Computed values

Q: What does r²SCAN give for TlTaO3 (space group P4/nmm)?
A: The magnetic moment is 0.0 μB per atom.

Task: estimate the r²SCAN result for Ba2F2MnSb2Zn (space group P-4m2).
Answer: electron effective mass 0.34 electron masses